First-principles data

With HSE06 hybrid DFT, we obtain for Zrᵢ in monoclinic zirconia (charge +1, spin 1/2, about C1 symmetry, nucleus: Zr with 7 O at 2.13 to 2.44 Å and 2 Zr at 2.57 to 2.76 Å, part of the defect and with the most spin) (remark: hardly checked against measurements for such a metal; the orbital term is left out, and may be large; the isotropic part lacks core polarization) a ⁹¹Zr anisotropic hyperfine coupling constant b (A∥ = a + 2b) of -18.4 MHz.